Computed values

At the rigid-ion Morse (force field) level, Ca4Zr3O10 in I4/mmm, no. 139 shows an atomic volume of 14.2 Å³ per atom.

At the r²SCAN level, Sc2Cr2CSi2 in C2/m, no. 12 (pressure: 4 GPa) shows an atomic volume of 13.9 Å³ per atom.

At the GGA-PBEsol level, ordered Sc0.6Ga0.4N in I-4m2, no. 119 (ε_biax = -2.4% in the (001) plane) shows an atomic volume of 12.8 Å³ per atom.

At the r²SCAN level, Cd2SnPbPAs3 in P1, no. 1 shows an atomic volume of 28.4 Å³ per atom.